Simulation summary

We ran HSE06 hybrid DFT on Hf₄PtSe₅Te₅ in P3m1, trigonal and found that its mean density of states in a window of roughly ±0.4 eV centred on EF is 0.121 states/eV per atom.
When the Ti-Nb-Co-Ni compound Ti₂NbCo₆Ni₃ in R3m, rhombohedral is calculated with HSE06 hybrid DFT, the mean density of states in a window of roughly ±0.4 eV centred on EF is 0.482 states/eV per atom.
We ran GGA-PBEsol on strontium iron molybdenum oxide (Sr₂FeMoO₆) in P4/mmm, tetragonal (P4/mmm order with 67% unlike pairs) and found that its mean density of states in a window of roughly ±0.4 eV centred on EF is 0.341 states/eV per atom, its spin polarisation near the Fermi level is -28.18 %, its largest local spin magnetic moment μ_spin is 3.356 μ_B and its configurational energy (Fm3̄m ordering taken as zero) is 27.62 meV/atom.
When ordered Hf₀.₂₅Ti₀.₂₅Zr₀.₅TaGe in P4mm, tetragonal (+2% uniaxial strain along [100]) is calculated with OFR2, the mean density of states in a window of roughly ±0.4 eV centred on EF is 0.534 states/eV per atom.
When the Ta-Sn compound TaSn₂ in Fddd, orthorhombic is calculated with r2SCAN meta-GGA, the mean density of states in a window of roughly ±0.4 eV centred on EF is 0.474 states/eV per atom, the Hill shear modulus is 54.32 GPa, the aggregate Young's modulus Y (VRH) is 140.2 GPa, the ν (Hill average) is 0.291, the isotropic aggregate VP is 4.215 km s⁻¹ and the vt (polycrystal) is 2.290 km s⁻¹.
We ran r2SCAN meta-GGA on magnesium germanide (Mg₂Ge) in Pnma, orthorhombic and found that its mean density of states in a window of roughly ±0.4 eV centred on EF is 0.150 states/eV per atom.
When zirconium platinum silicide (ZrPt₂Si₃) in I4/mmm, tetragonal is calculated with GGA-PBEsol, the mean density of states in a window of roughly ±0.4 eV centred on EF is 0.339 states/eV per atom.
We ran GGA-PBEsol on hafnium vanadium oxide (HfV₃O₆) in R3̄, rhombohedral (on the lattice of HfNb3O6) and found that its mean density of states in a window of roughly ±0.4 eV centred on EF is 0.717 states/eV per atom, its spin polarisation near the Fermi level is 80.86 % and its largest local spin magnetic moment μ_spin is 1.438 μ_B.